Relaxed structures from a DFT study of interstitial H in amorphous In-W oxide (In:W = 5:1)

They can include metastable forms and reference structures, such as a clean host or a free molecule. Learned potentials proposed many of the starting structures, and made any amorphous part.

A periodic cell (HIn50O105W10, charge +1), relaxed in r2SCAN:
166
Lattice="13.2757 0 0 0 13.2757 0 0 0 13.2757" pbc="T T T"
In 10.05 11.098 0.24
O 3.237 10.403 0.558
O 5.809 7.886 0.747
In 5.258 4.093 0.781
O 9.332 5.56 0.909
In 0.332 3.076 0.956
O 0.769 9.138 1.002
O 3.956 5.758 1.239
O 11.799 6.466 1.197
O 13.072 1.025 1.294
O 10.245 1.344 1.268
O 11.174 9.656 1.471
O 3.917 2.561 1.634
O 5.184 12.071 1.633
O 1.089 11.772 1.679
H 10.289 13.113 1.724
O 7.455 0.936 1.946
W 4.672 7.226 1.91
W 2.103 10.32 2.008
O 9.986 12.199 2.02
W 10.563 5.371 2.177
In 12.698 8.139 2.321
O 6.51 4.206 2.394
O 12.052 4.176 2.486
O 3.318 8.325 2.45
O 1.542 3.478 2.632
O 9.579 3.844 2.793
O 2.062 0.848 3.006
In 7.772 2.703 3.015
In 0.139 0.026 3.066
O 0.732 6.698 3.13
O 3.22 11.076 3.196
W 3.047 2.363 3.276
O 5.486 6.691 3.399
In 10.749 10.377 3.357
In 8.46 12.979 3.36
O 10.402 6.512 3.507
O 1.231 9.419 3.477
In 4.897 12.279 3.718
In 0.455 4.797 3.842
O 12.502 11.59 3.921
O 6.946 11.677 3.877
O 4.481 1.192 3.952
In 10.837 2.707 4.032
O 3.802 3.941 4.089
O 11.875 8.774 4.248
O 12.033 1.073 4.263
O 9.038 1.451 4.287
In 5.724 4.692 4.281
In 2.174 7.567 4.331
O 9.284 8.977 4.278
O 9.678 11.688 4.662
O 6.782 2.994 4.88
O 2.051 2.488 5.029
In 7.941 10.351 5.118
O 12.527 3.71 5.151
In 0.211 10.152 5.195
O 6.374 8.876 5.316
W 10.256 7.687 5.382
O 1.601 5.643 5.55
In 11.427 12.65 5.501
O 9.771 3.618 5.635
O 8.956 6.619 5.723
O 3.802 8 5.654
O 4.872 12.364 5.781
In 5.12 1.287 5.949
O 11.674 6.574 5.947
In 0.224 2.003 6.036
O 5.641 5.935 6.05
O 1.004 8.365 5.983
O 0.179 13.247 6.103
In 8.267 2.497 6.362
In 2.69 4.028 6.355
W 5.61 7.713 6.401
O 1.868 10.933 6.526
O 4.738 3.317 6.576
In 11.201 4.474 6.735
O 12.165 10.904 6.695
O 7.019 0.92 6.763
O 10.179 8.745 6.885
O 10.378 0.229 7.071
In 0.347 6.706 7.054
O 7.927 10.733 7.142
In 2.613 9.004 7.241
In 3.483 12.123 7.379
O 3.812 0.925 7.538
O 11.899 2.406 7.519
O 7.237 4.235 7.478
O 7.17 7.596 7.546
O 1.434 2.813 7.635
In 0.412 12.158 7.813
In 7.058 12.46 7.796
O 4.748 8.339 7.936
W 5.464 4.239 8.008
O 3.719 5.069 8.004
O 12.71 5.109 8.016
In 11.614 9.709 8.332
O 2.02 7.345 8.407
O 9.966 4.962 8.469
In 8.38 9.149 8.459
W 10.825 1.077 8.599
O 9.27 2.12 8.552
O 5.23 11.788 8.568
In 8.05 5.928 8.661
O 12.508 7.845 8.691
O 3.087 10.2 8.848
O 12.587 0.372 9.022
O 2.063 12.746 9.016
In 2.598 1.587 9.1
In 13.179 3.396 9.142
O 5.81 5.738 9.137
O 5.441 3.008 9.293
O 9.367 7.464 9.445
O 13.052 10.88 9.377
In 11.249 6.309 9.495
In 3.934 6.757 9.501
O 9.945 10.135 9.579
In 5.019 9.909 9.659
O 7.318 12.982 9.819
O 10.257 13.042 9.83
O 11.432 2.507 10.048
O 7.122 9.882 10.04
In 9.661 3.546 10.177
In 0.911 7.391 10.232
O 1.535 2.972 10.281
O 7.862 4.547 10.411
In 5.265 12.993 10.352
O 13.001 5.646 10.545
In 2.041 11.042 10.474
O 3.954 1.212 10.669
In 8.664 11.708 10.747
In 12.185 12.312 10.717
O 4.952 8.146 10.762
O 2.534 6.18 10.888
In 5.991 3.782 11.194
O 1.29 9.167 11.181
O 4.094 11.314 11.194
In 9.922 8.697 11.302
O 10.368 5.304 11.379
In 2.066 4.353 11.739
O 11.817 7.903 11.799
O 0.718 11.912 11.871
O 9.198 2.325 12.047
In 6.591 8.621 12.001
O 11.43 10.778 11.991
O 8.313 7.575 12.055
O 11.827 0.498 12.207
O 4.049 3.816 12.188
O 8.725 10.174 12.238
In 8.434 5.579 12.305
O 5.872 12.902 12.427
In 12.156 5.757 12.479
In 13.052 9.603 12.507
O 9.092 12.891 12.569
In 3.844 1.717 12.723
O 6.468 5.145 12.694
O 6.07 2.308 12.77
W 10.717 1.726 12.896
O 1.758 2.112 12.938
O 5.819 10.283 12.942
O 11.663 3.231 13.088
In 1.158 0.105 13.249
In 7.497 0.825 13.152
O 0.643 4.841 13.156
O 3.275 13.003 13.195
W 4.698 11.631 13.256

A periodic cell (HIn50O105W10, charge +1), relaxed in HSE06:
166
Lattice="13.2757 0 0 0 13.2757 0 0 0 13.2757" pbc="T T T"
In 1.241 0.117 0.003
In 10.098 11.124 0.242
O 3.234 10.395 0.567
O 5.732 7.842 0.707
In 5.249 4.076 0.774
In 0.358 3.072 0.936
O 9.375 5.522 0.905
O 0.747 9.143 1.016
O 3.923 5.721 1.231
O 11.809 6.476 1.198
O 13.131 1.022 1.284
O 10.251 1.35 1.29
O 11.171 9.676 1.482
O 5.214 11.994 1.641
O 3.916 2.553 1.657
O 1.115 11.764 1.694
H 10.25 13.127 1.725
W 4.624 7.195 1.886
O 7.462 0.944 1.973
W 2.105 10.31 2.016
O 9.95 12.212 2.012
W 10.587 5.367 2.187
In 12.705 8.128 2.34
O 6.499 4.183 2.377
O 3.287 8.295 2.432
O 12.065 4.207 2.499
O 1.546 3.479 2.625
O 9.601 3.852 2.832
O 2.047 0.862 3.035
In 7.792 2.72 3.009
In 0.127 0.032 3.059
O 0.728 6.693 3.164
O 3.234 11.05 3.184
W 3.046 2.359 3.276
O 5.468 6.675 3.351
In 10.755 10.383 3.361
In 8.461 12.983 3.381
O 10.414 6.519 3.493
O 1.24 9.425 3.488
In 4.901 12.26 3.727
In 0.471 4.782 3.854
O 12.51 11.595 3.924
O 6.952 11.692 3.908
O 4.46 1.171 3.966
In 10.83 2.703 4.075
O 3.813 3.916 4.093
O 11.875 8.776 4.244
O 12.022 1.065 4.254
O 9.023 1.458 4.3
In 5.719 4.691 4.251
In 2.162 7.567 4.349
O 9.296 8.992 4.277
O 9.69 11.694 4.658
O 6.797 3.027 4.858
O 2.039 2.519 5.022
In 7.944 10.338 5.109
O 12.524 3.706 5.152
In 0.214 10.156 5.201
O 6.362 8.866 5.305
W 10.269 7.699 5.379
In 11.435 12.648 5.504
O 1.593 5.632 5.568
O 3.792 8.002 5.647
O 9.788 3.583 5.692
O 8.97 6.639 5.684
O 4.864 12.354 5.785
In 5.09 1.271 5.956
In 0.237 2.003 6.028
O 5.633 5.948 6.004
O 11.667 6.571 5.952
O 0.998 8.367 5.987
O 0.169 13.255 6.111
In 8.237 2.491 6.329
In 2.692 4.024 6.362
W 5.612 7.707 6.387
O 1.872 10.928 6.531
O 4.744 3.305 6.594
O 12.171 10.902 6.692
O 6.994 0.923 6.771
In 11.212 4.482 6.753
O 10.181 8.738 6.874
O 10.423 0.243 7.087
In 0.329 6.715 7.058
O 7.892 10.718 7.127
In 2.611 8.999 7.23
In 3.473 12.118 7.375
O 3.786 0.914 7.521
O 11.916 2.415 7.497
O 7.232 4.23 7.475
O 7.162 7.581 7.517
O 1.449 2.793 7.625
In 0.406 12.17 7.814
In 7.013 12.438 7.767
O 4.739 8.323 7.91
W 5.474 4.229 8.011
O 3.729 5.055 7.986
O 12.723 5.112 8.035
In 11.597 9.74 8.347
O 2.002 7.348 8.397
O 9.972 5 8.474
In 8.332 9.153 8.467
W 10.864 1.117 8.59
O 9.308 2.119 8.592
O 5.206 11.765 8.57
In 8.045 5.925 8.661
O 12.485 7.875 8.681
O 3.056 10.166 8.862
O 12.629 0.433 9.024
O 2.071 12.728 8.992
In 2.61 1.552 9.108
In 13.217 3.378 9.107
O 5.803 5.741 9.101
O 5.455 3.028 9.308
O 13.022 10.927 9.371
In 11.236 6.352 9.499
In 3.896 6.713 9.46
O 9.328 7.471 9.457
In 4.978 9.861 9.636
O 9.909 10.141 9.56
O 7.328 12.875 9.793
O 10.334 13.073 9.831
O 11.465 2.569 10.004
O 7.028 9.697 10.04
In 9.687 3.578 10.187
In 0.928 7.415 10.225
O 1.569 2.977 10.255
O 7.872 4.566 10.411
In 5.291 12.917 10.379
In 2.044 11.035 10.482
O 3.997 1.161 10.645
O 12.961 5.764 10.57
In 8.808 11.823 10.749
In 12.276 12.399 10.736
O 2.507 6.142 10.848
O 4.807 8.106 10.755
In 6.039 3.751 11.208
O 1.206 9.191 11.193
O 4.099 11.28 11.207
In 9.81 8.691 11.285
O 10.355 5.329 11.388
In 2.091 4.332 11.737
O 11.688 7.95 11.843
O 0.817 12.07 11.797
In 6.454 8.526 11.947
O 9.222 2.389 12.048
O 8.232 7.597 12.101
O 11.538 10.921 12.06
O 11.813 0.58 12.198
O 4.079 3.798 12.178
O 8.8 10.277 12.184
In 8.44 5.602 12.324
O 5.905 12.841 12.444
In 12.138 5.77 12.487
In 12.968 9.539 12.538
O 9.126 12.98 12.584
In 3.877 1.698 12.68
O 6.495 5.099 12.706
O 6.074 2.269 12.761
W 10.698 1.754 12.921
O 1.81 2.121 12.935
O 5.808 10.229 12.934
O 11.655 3.242 13.137
O 0.63 4.812 13.107
In 7.478 0.791 13.198
O 3.343 13.005 13.226
W 4.72 11.582 13.272

A periodic cell (HIn50O105W10, charge +1), relaxed in r2SCAN:
166
Lattice="13.2757 0 0 0 13.2757 0 0 0 13.2757" pbc="T T T"
W 4.743 11.742 0.001
In 9.842 11.426 0.055
O 3.366 10.493 0.616
In 5.263 4.123 0.803
O 5.88 7.991 0.819
O 9.415 5.532 0.915
In 0.329 3.103 0.96
O 10.245 1.297 1.142
O 1.073 9.054 1.072
O 11.895 6.403 1.24
O 13.101 1.039 1.303
O 4.036 5.816 1.289
O 11.66 9.44 1.427
H 8.801 1.19 1.484
O 3.938 2.563 1.618
O 5.281 12.256 1.623
O 7.81 1.068 1.666
O 1.145 11.74 1.69
W 4.775 7.268 1.975
W 2.186 10.308 2.025
O 9.675 11.594 2.014
W 10.647 5.346 2.188
O 6.502 4.135 2.444
In 12.902 8.059 2.421
O 12.112 4.115 2.515
O 1.599 3.5 2.596
O 3.439 8.35 2.554
O 9.632 3.823 2.814
O 2.078 0.86 3.026
In 0.162 13.272 3.047
In 7.823 2.745 3.128
O 0.877 6.617 3.18
In 10.813 10.279 3.199
W 3.062 2.38 3.253
O 3.304 11.079 3.259
In 8.634 12.838 3.292
O 5.612 6.691 3.441
O 10.476 6.471 3.529
O 1.311 9.414 3.552
In 4.957 12.28 3.734
In 0.526 4.725 3.909
O 12.528 11.564 3.891
O 7.002 11.721 3.896
O 4.499 1.181 3.953
In 10.867 2.663 4.048
O 9.084 1.371 4.109
O 3.849 3.917 4.077
O 9.325 8.927 4.196
O 12.095 1.055 4.302
In 5.742 4.709 4.332
O 11.904 8.752 4.287
In 2.227 7.575 4.41
O 9.774 11.617 4.679
O 2 2.565 5.006
O 6.813 3.012 4.97
In 8.022 10.319 5.064
O 12.506 3.708 5.182
In 0.208 10.114 5.198
O 6.398 8.877 5.342
W 10.266 7.681 5.367
In 11.468 12.593 5.496
O 1.609 5.632 5.617
O 9.762 3.508 5.666
O 8.957 6.614 5.692
O 3.814 8.032 5.709
O 5.035 12.413 5.84
In 5.18 1.408 5.908
In 0.202 1.976 6.042
O 11.669 6.572 5.979
O 1.016 8.36 6.044
O 5.612 5.958 6.097
O 0.231 13.215 6.139
In 2.658 4.009 6.422
W 5.601 7.739 6.429
In 8.238 2.567 6.585
O 4.729 3.395 6.585
O 1.929 10.904 6.606
In 11.167 4.484 6.733
O 12.208 10.889 6.705
O 7.002 0.962 6.802
O 10.143 8.766 6.853
O 10.434 0.259 7.047
In 0.338 6.696 7.108
O 7.879 10.729 7.079
In 3.415 12.261 7.228
In 2.594 8.997 7.354
O 3.777 1.02 7.453
O 11.897 2.425 7.563
O 1.392 2.79 7.648
O 7.196 4.302 7.556
O 7.149 7.588 7.585
In 6.751 12.364 7.566
In 0.408 12.136 7.864
O 4.739 8.363 7.979
W 5.403 4.275 8.067
O 3.671 5.077 8.08
O 12.653 5.11 8.052
In 11.585 9.707 8.317
In 8.357 9.17 8.414
O 9.929 4.997 8.461
O 1.966 7.285 8.451
O 4.989 11.678 8.518
W 10.828 1.062 8.602
O 9.259 2.137 8.555
In 8.025 5.98 8.721
O 12.481 7.869 8.712
O 12.572 0.375 9.046
O 2.105 12.707 8.985
In 2.526 1.58 9.082
In 13.128 3.401 9.168
O 2.906 9.807 9.217
O 5.406 3.026 9.321
O 5.739 5.736 9.276
O 13.008 10.87 9.395
In 11.234 6.334 9.518
O 9.352 7.509 9.464
O 9.918 10.168 9.532
In 3.898 6.838 9.577
O 7.139 12.96 9.606
In 4.946 9.896 9.741
O 10.223 13.016 9.783
O 7.082 9.945 9.952
O 11.378 2.495 10.105
In 9.623 3.586 10.143
O 1.515 3.031 10.273
In 0.881 7.518 10.297
In 5.135 12.978 10.256
O 7.845 4.627 10.445
In 8.512 11.71 10.519
O 3.874 1.229 10.623
O 13.011 5.716 10.567
In 1.97 10.994 10.607
In 12.15 12.266 10.742
O 5.033 8.144 10.852
O 2.512 6.32 10.986
In 5.9 4.047 11.171
O 4.066 11.341 11.239
In 9.897 8.783 11.3
O 10.359 5.299 11.363
O 1.03 9.228 11.409
In 2.01 4.448 11.713
O 0.712 12.095 11.818
O 11.702 7.877 11.857
O 9.137 2.422 12.022
O 8.348 7.637 12.13
In 6.644 8.716 12.071
O 8.632 10.273 12.116
O 11.365 10.803 12.078
O 11.777 0.514 12.159
O 4.001 3.936 12.179
In 8.46 5.633 12.342
O 5.827 13.015 12.317
O 8.978 13.036 12.304
In 12.129 5.766 12.479
In 3.817 1.804 12.646
O 5.994 2.449 12.686
In 7.428 1.006 12.796
W 10.701 1.78 12.795
O 6.488 5.235 12.776
In 12.827 9.484 12.842
O 1.751 2.173 12.927
O 5.893 10.417 12.96
O 11.669 3.252 13.073
O 0.62 4.871 13.167
O 3.3 13.085 13.215
In 1.195 0.16 13.26

A periodic cell (HIn50O105W10, charge +1), relaxed in HSE06:
166
Lattice="13.2757 0 0 0 13.2757 0 0 0 13.2757" pbc="T T T"
In 9.843 11.451 0.049
W 4.751 11.726 0.008
O 3.364 10.495 0.62
In 5.265 4.096 0.806
O 5.851 7.974 0.813
In 0.359 3.109 0.945
O 9.45 5.512 0.919
O 10.248 1.265 1.127
O 1.073 9.073 1.083
O 11.91 6.4 1.236
O 13.143 1.04 1.289
O 4.046 5.794 1.283
H 8.802 1.189 1.482
O 11.677 9.42 1.466
O 3.93 2.556 1.641
O 5.286 12.223 1.621
O 7.816 1.083 1.66
O 1.174 11.742 1.71
W 4.766 7.243 1.971
W 2.191 10.308 2.029
O 9.662 11.577 2.007
W 10.678 5.343 2.193
O 6.494 4.099 2.445
In 12.915 8.054 2.439
O 12.131 4.136 2.522
O 1.611 3.512 2.586
O 3.435 8.311 2.555
O 9.659 3.829 2.838
In 0.151 0.006 3.039
O 2.059 0.884 3.063
In 7.848 2.757 3.133
O 0.868 6.617 3.221
In 10.816 10.282 3.199
O 3.329 11.052 3.248
W 3.061 2.383 3.257
In 8.645 12.828 3.288
O 5.62 6.667 3.415
O 10.503 6.474 3.517
O 1.325 9.42 3.562
In 4.962 12.268 3.741
In 0.544 4.708 3.925
O 12.536 11.571 3.891
O 7.01 11.728 3.902
O 4.476 1.169 3.971
O 9.088 1.365 4.078
In 10.858 2.659 4.082
O 3.864 3.892 4.086
O 9.338 8.945 4.195
O 12.09 1.052 4.294
In 5.746 4.698 4.322
O 11.905 8.756 4.298
In 2.22 7.581 4.429
O 9.784 11.626 4.673
O 1.971 2.618 4.996
O 6.832 3.029 4.97
In 8.027 10.318 5.055
O 12.497 3.707 5.182
In 0.205 10.112 5.198
W 10.278 7.693 5.363
O 6.394 8.861 5.35
In 11.477 12.592 5.495
O 1.599 5.626 5.642
O 8.962 6.643 5.645
O 9.766 3.479 5.705
O 3.813 8.028 5.716
O 5.028 12.409 5.839
In 5.163 1.403 5.915
In 0.204 1.977 6.034
O 11.651 6.568 5.996
O 5.614 5.97 6.072
O 1.018 8.363 6.051
O 0.215 13.225 6.151
In 2.652 4.012 6.437
W 5.598 7.734 6.428
In 8.215 2.576 6.603
O 4.725 3.391 6.607
O 1.935 10.903 6.613
In 11.175 4.471 6.748
O 12.216 10.885 6.701
O 6.983 0.966 6.804
O 10.138 8.763 6.843
O 10.463 0.257 7.061
In 0.324 6.704 7.116
O 7.853 10.722 7.063
In 3.412 12.257 7.228
O 3.76 1.01 7.437
In 2.589 9.002 7.357
O 11.909 2.424 7.547
O 1.406 2.768 7.639
O 7.182 4.308 7.569
O 7.135 7.58 7.592
In 6.739 12.361 7.554
In 0.399 12.146 7.865
O 4.729 8.356 7.973
W 5.4 4.276 8.078
O 3.679 5.083 8.072
O 12.659 5.106 8.07
In 11.572 9.725 8.318
In 8.334 9.172 8.408
O 9.926 5.015 8.464
O 1.953 7.303 8.452
O 4.982 11.676 8.514
W 10.829 1.062 8.608
O 9.274 2.144 8.551
In 8.018 5.982 8.738
O 12.463 7.89 8.696
O 12.573 0.402 9.049
O 2.098 12.708 8.963
In 2.531 1.561 9.078
In 13.139 3.359 9.128
O 2.898 9.811 9.22
O 5.403 3.043 9.332
O 5.729 5.733 9.274
O 12.972 10.903 9.387
In 11.234 6.347 9.5
O 9.339 7.508 9.457
O 9.897 10.156 9.521
In 3.887 6.83 9.56
O 7.135 12.911 9.593
In 4.939 9.888 9.726
O 10.227 13.029 9.771
O 7.065 9.918 9.955
O 11.381 2.522 10.069
In 9.632 3.601 10.138
O 1.524 3.043 10.245
In 0.894 7.551 10.295
In 5.148 12.946 10.267
O 7.85 4.627 10.449
In 8.518 11.694 10.516
O 3.892 1.203 10.599
O 12.983 5.827 10.583
In 1.978 10.993 10.613
O 4.991 8.142 10.838
In 12.183 12.303 10.756
O 2.505 6.313 10.96
In 5.922 4.029 11.184
O 4.072 11.327 11.24
In 9.831 8.739 11.282
O 10.354 5.309 11.367
O 0.982 9.254 11.411
In 2.028 4.447 11.693
O 0.774 12.193 11.754
O 11.625 7.919 11.908
O 9.152 2.423 12.023
O 11.766 0.573 12.127
O 8.274 7.613 12.1
In 6.573 8.676 12.074
O 8.684 10.273 12.102
O 4.014 3.926 12.169
O 11.442 10.916 12.161
O 5.833 12.988 12.323
O 8.936 13.015 12.287
In 8.47 5.625 12.364
In 12.121 5.798 12.477
In 3.826 1.795 12.608
O 5.987 2.421 12.677
In 7.42 0.988 12.813
W 10.703 1.805 12.808
O 6.516 5.179 12.795
O 1.781 2.172 12.92
In 12.784 9.475 12.863
O 5.889 10.402 12.958
O 11.663 3.26 13.115
O 0.607 4.846 13.111
O 3.332 13.088 13.218
In 1.237 0.168 13.262

A periodic cell (HIn50O105W10, charge -1), relaxed in r2SCAN:
166
Lattice="13.2757 0 0 0 13.2757 0 0 0 13.2757" pbc="T T T"
H 0.11 11.51 0.173
O 3.343 10.406 0.635
In 5.26 4.041 0.786
O 5.876 7.952 0.763
In 0.258 2.996 0.906
O 9.453 5.55 0.883
O 9.914 1.371 1.235
O 1.119 9.024 1.212
O 4.067 5.746 1.266
O 11.931 6.355 1.277
O 13.048 0.941 1.356
O 11.65 9.362 1.452
O 5.211 12.231 1.549
O 3.893 2.47 1.556
W 4.811 7.203 1.942
O 9.781 11.646 1.924
O 7.311 0.864 2.017
O 1.399 11.687 2.118
W 10.634 5.308 2.198
W 2.332 10.195 2.207
O 6.512 4.101 2.413
In 12.912 7.989 2.425
O 1.607 3.486 2.477
O 12.071 4.046 2.508
O 3.46 8.226 2.566
O 9.559 3.853 2.821
In 7.792 2.624 3.042
In 8.664 12.9 3.144
In 0.175 13.241 3.111
O 2.044 0.894 3.157
W 3.058 2.402 3.199
O 0.872 6.544 3.236
In 10.812 10.271 3.151
O 3.639 10.831 3.329
O 5.698 6.651 3.389
O 10.498 6.445 3.541
O 1.43 9.347 3.704
In 5.078 12.32 3.672
O 7.069 11.699 3.826
O 4.467 1.193 3.943
In 0.591 4.617 3.93
O 12.507 11.526 3.893
In 10.821 2.683 4.043
O 3.89 3.905 3.972
O 9.088 1.376 4.194
O 9.342 8.923 4.178
O 12.059 1.07 4.295
In 5.785 4.693 4.307
O 11.919 8.725 4.283
In 2.207 7.479 4.497
O 9.765 11.628 4.595
O 1.875 2.798 4.948
O 6.795 2.966 4.93
In 8.046 10.339 5.028
O 12.46 3.734 5.173
In 0.179 10.082 5.202
O 6.396 8.883 5.316
W 10.284 7.683 5.36
In 11.422 12.598 5.455
O 9.743 3.596 5.65
O 1.611 5.639 5.696
O 8.965 6.626 5.692
O 3.814 8.005 5.726
O 5.111 12.452 5.804
In 5.218 1.476 5.865
In 0.16 1.981 5.989
O 11.67 6.585 6.028
O 0.242 13.214 6.042
O 5.635 5.975 6.065
O 0.985 8.353 6.117
W 5.622 7.754 6.423
In 8.277 2.519 6.483
In 2.632 4.009 6.521
O 1.946 10.91 6.549
O 4.721 3.473 6.551
In 11.17 4.506 6.744
O 12.176 10.911 6.675
O 6.989 1 6.845
O 10.151 8.785 6.832
O 10.351 0.265 6.992
O 7.876 10.721 7.053
In 3.442 12.3 7.122
In 0.34 6.698 7.19
In 2.6 9.013 7.347
O 3.76 1.084 7.351
O 11.85 2.43 7.491
O 7.226 4.305 7.494
In 6.733 12.359 7.504
O 1.352 2.716 7.635
O 7.175 7.612 7.564
In 0.411 12.143 7.781
W 5.457 4.309 8.048
O 4.757 8.411 7.959
O 3.667 5.052 8.14
O 12.669 5.086 8.093
In 11.571 9.726 8.3
In 8.354 9.19 8.433
W 10.781 1.075 8.541
O 9.25 2.176 8.53
O 9.962 5.009 8.484
O 1.98 7.311 8.506
O 4.97 11.689 8.481
In 8.066 5.989 8.688
O 12.481 7.904 8.733
O 2.143 12.726 8.815
O 12.524 0.37 8.9
In 2.535 1.553 9.061
In 13.129 3.329 9.141
O 5.773 5.806 9.146
O 2.873 9.82 9.207
O 5.484 3.051 9.303
O 13.011 10.891 9.328
In 11.251 6.361 9.547
O 9.366 7.529 9.463
O 9.901 10.203 9.504
O 7.139 12.946 9.538
In 3.891 6.82 9.585
In 4.914 9.9 9.718
O 10.191 13.053 9.769
O 11.397 2.464 10.042
O 7.059 9.954 9.971
O 1.56 3.075 10.225
In 9.657 3.59 10.175
In 5.171 12.971 10.249
O 7.856 4.65 10.414
In 0.901 7.645 10.364
In 1.935 11.108 10.51
In 8.481 11.768 10.539
O 3.908 1.234 10.577
O 13.053 5.84 10.593
In 12.128 12.325 10.664
O 5.052 8.133 10.813
O 2.525 6.388 11.054
In 5.984 3.854 11.214
O 4.031 11.343 11.185
O 0.817 12.666 11.259
O 10.399 5.323 11.372
In 9.996 8.899 11.356
O 1.057 9.387 11.439
In 2.014 4.486 11.69
O 11.789 7.963 11.936
O 11.35 10.751 11.912
O 9.104 2.512 11.994
In 6.689 8.752 11.999
O 8.411 7.695 12.131
O 8.67 10.381 12.13
O 3.988 3.859 12.152
O 11.472 0.258 12.342
In 8.469 5.672 12.313
O 5.741 12.982 12.31
O 8.839 13.154 12.367
In 12.161 5.871 12.497
In 3.687 1.722 12.621
O 6.52 5.146 12.749
O 5.951 2.361 12.77
W 10.476 1.684 12.89
O 1.641 2.025 12.906
O 5.832 10.381 12.894
In 12.922 9.686 12.972
O 11.61 3.046 13.092
O 0.566 4.778 13.118
In 7.238 0.82 13.245
In 9.997 11.615 13.229
W 4.628 11.662 13.239
O 3.171 12.975 13.168
In 1.016 13.256 13.215

A periodic cell (HIn50O105W10, charge -1), relaxed in HSE06:
166
Lattice="13.2757 0 0 0 13.2757 0 0 0 13.2757" pbc="T T T"
In 7.213 0.786 0
H 0.148 11.502 0.192
O 3.33 10.415 0.64
In 5.266 4.025 0.788
O 5.863 7.934 0.754
In 0.283 2.994 0.885
O 9.477 5.521 0.878
O 9.896 1.395 1.201
O 1.123 9.027 1.236
O 13.101 0.934 1.338
O 4.08 5.736 1.254
O 11.934 6.348 1.272
O 11.674 9.368 1.475
O 5.214 12.202 1.548
O 3.881 2.469 1.581
W 4.809 7.19 1.93
O 9.784 11.65 1.916
O 7.321 0.858 2.029
W 10.642 5.301 2.201
W 2.337 10.183 2.225
O 1.414 11.666 2.163
O 6.503 4.062 2.416
In 12.909 7.977 2.422
O 1.602 3.482 2.482
O 12.069 4.059 2.505
O 3.466 8.21 2.55
O 9.569 3.865 2.853
In 7.805 2.618 3.053
In 10.821 10.282 3.147
In 8.665 12.888 3.147
In 0.171 13.243 3.096
O 2.033 0.909 3.188
W 3.053 2.398 3.209
O 0.861 6.547 3.262
O 3.662 10.811 3.314
O 5.701 6.631 3.359
O 10.506 6.454 3.519
O 1.459 9.349 3.731
In 5.084 12.301 3.684
O 7.075 11.696 3.842
In 0.586 4.613 3.929
O 12.516 11.533 3.899
O 4.454 1.179 3.957
O 3.897 3.88 3.991
In 10.815 2.675 4.068
O 9.104 1.368 4.159
O 9.358 8.945 4.173
O 12.068 1.068 4.284
In 5.785 4.683 4.292
O 11.924 8.725 4.279
In 2.192 7.474 4.521
O 9.777 11.636 4.592
O 1.866 2.82 4.946
O 6.802 2.978 4.936
In 8.06 10.337 5.03
O 12.456 3.73 5.168
In 0.175 10.076 5.201
W 10.296 7.693 5.348
O 6.387 8.869 5.321
In 11.434 12.601 5.454
O 8.972 6.655 5.645
O 9.755 3.554 5.693
O 1.598 5.638 5.708
O 3.808 7.993 5.731
O 5.1 12.445 5.809
In 5.205 1.47 5.869
In 0.168 1.985 5.984
O 5.635 5.985 6.041
O 11.656 6.578 6.024
O 0.982 8.355 6.127
O 0.219 13.23 6.071
W 5.618 7.75 6.419
In 8.246 2.545 6.517
In 2.631 4.019 6.515
O 4.714 3.463 6.582
O 1.951 10.914 6.562
O 12.186 10.907 6.67
O 6.983 0.994 6.829
In 11.18 4.5 6.751
O 10.158 8.781 6.812
O 10.395 0.266 7.011
O 7.853 10.715 7.048
In 3.439 12.294 7.136
In 0.324 6.708 7.196
In 2.597 9.017 7.344
O 3.763 1.066 7.353
O 11.875 2.427 7.489
O 7.209 4.311 7.508
In 6.717 12.357 7.496
O 1.375 2.714 7.623
O 7.162 7.612 7.562
In 0.403 12.152 7.79
O 4.75 8.414 7.945
W 5.446 4.321 8.059
O 3.67 5.069 8.122
O 12.675 5.085 8.097
In 11.557 9.738 8.291
In 8.329 9.193 8.444
W 10.795 1.084 8.549
O 9.271 2.182 8.528
O 9.962 5.033 8.479
O 1.97 7.328 8.508
O 4.965 11.69 8.486
In 8.059 5.997 8.696
O 12.457 7.917 8.713
O 2.129 12.735 8.814
O 12.523 0.384 8.93
In 2.549 1.548 9.054
In 13.145 3.316 9.113
O 5.761 5.821 9.127
O 2.868 9.835 9.195
O 5.471 3.09 9.326
O 12.98 10.908 9.319
In 11.233 6.39 9.539
O 9.342 7.535 9.457
O 9.887 10.195 9.497
O 7.127 12.913 9.532
In 3.879 6.818 9.572
In 4.901 9.894 9.705
O 10.192 13.067 9.762
O 11.405 2.492 10.013
O 7.035 9.931 9.978
O 1.568 3.082 10.202
In 9.672 3.618 10.163
In 5.172 12.943 10.265
O 7.861 4.666 10.413
In 0.913 7.648 10.359
In 1.935 11.093 10.516
In 8.494 11.787 10.529
O 3.921 1.216 10.565
O 13.016 5.919 10.595
In 12.132 12.327 10.673
O 5.018 8.132 10.8
O 2.517 6.356 11.022
In 6.02 3.832 11.236
O 4.026 11.329 11.191
O 0.818 12.632 11.273
O 10.396 5.346 11.371
In 9.976 8.921 11.37
O 1.032 9.38 11.431
In 2.037 4.464 11.686
O 11.353 10.78 11.935
O 9.134 2.533 11.956
O 11.74 7.997 11.982
In 6.648 8.738 11.978
O 8.379 7.713 12.12
O 8.685 10.423 12.111
O 4.008 3.846 12.157
O 11.447 0.261 12.334
In 8.479 5.694 12.319
O 5.741 12.954 12.318
O 8.82 13.179 12.368
In 12.156 5.902 12.493
In 3.704 1.715 12.602
O 5.952 2.338 12.777
O 6.556 5.104 12.765
W 10.469 1.693 12.87
O 1.669 2.026 12.89
O 5.816 10.364 12.897
In 12.915 9.695 12.982
O 11.63 3.013 13.088
O 0.553 4.759 13.067
In 9.99 11.653 13.222
O 3.194 12.981 13.17
In 1.053 13.259 13.202
W 4.624 11.64 13.252
